Simulation summary

r2SCAN run on CaTi3O5 (space group Cmcm) finished: formation enthalpy = -3.07 eV per atom
r2SCAN run on NaSc2Ti2O4 (space group P-3m1) finished: formation enthalpy = -2.61 eV per atom
r2SCAN+rVV10 run on LiBaVO4 (space group I-4) finished: formation enthalpy = -2.91 eV per atom
r2SCAN+rVV10 run on RaThBr6 (space group C2/m) finished: formation enthalpy = -2.14 eV per atom